DFT results

Crystal, Theory, Mean electron mass [m_e]
double perovskite Sr2EuRuO6, DFT-r2SCAN, 7.90